Simulation summary

5-layer stack of WS2 in AbA BcB CbC AcA CaC stacking, site letters run upward through the stack, cations lowercase and anions uppercase
functional: rev-vdW-DF2
remark: not checked against measurements
fixed lattice constant (a = a_monolayer): 3.170 Å
binding energy per pair of adjacent layers: 22.71 meV/Å^2
dipole potential step (upper vacuum relative to lower vacuum): 0.1 mV
perpendicular 2D polarization P_⊥ (positive from bottom to top): 0.001 pC/m

few-layer WSe2 (4 layers) with AbA CaC AcA CaC stacking order, site letters run upward through the stack, cations lowercase and anions uppercase
functional: r²SCAN+rVV10
fixed lattice constant (a = a_monolayer): 3.303 Å